According to harmonic transition-state theory on rev-vdW-DF2, the reaction Mo(N(CH3)2)4* → Mo(N(CH3)2)3* + N(CH3)2* on Mo(110) precovered with 3.4 N(CH3)2 per nm² (1.75 nm² cell) (remark: this method missed its lab check on clean surfaces' barriers; may be too fast, as any rise to the separated fragments isn't counted) has a base-10 logarithm of the forward reaction rate constant in s⁻¹ at 200 °C of 8.9, a base-10 logarithm of the forward reaction rate constant in s⁻¹ at 300 °C of 9.6, a base-10 logarithm of the forward reaction rate constant in s⁻¹ at 400 °C of 10.1 and a log10 γ (reaction probability per gas-phase collision with the surface, no blocking by the layer, 300 °C) of -6.7.

At the harmonic transition-state theory on rev-vdW-DF2 level, the reaction Ru(PhEt)* → Ru* + PhEt* on Ru(10-15) (PhEt: ethylbenzene) (remark: this method missed its lab check on barriers; the barrier may be too low, as DFT didn't follow the whole path) shows a base-10 logarithm of the forward reaction rate constant in s⁻¹ at 200 °C of 3.4, a base-10 logarithm of the forward reaction rate constant in s⁻¹ at 300 °C of 5.0, a base-10 logarithm of the forward reaction rate constant in s⁻¹ at 400 °C of 6.2 and a log10 of the backward rate constant in site⁻¹ s⁻¹ at 300 °C and unit coverages of 6.7.